When AuIRb<sub>2</sub> (Cmcm) is calculated with PBEsol, the E<sub>f</sub> is -0.9 eV atom⁻¹.
When BaInPd (P-6m2) is calculated with r2SCAN, the volume per atom is 30 Å^3/atom.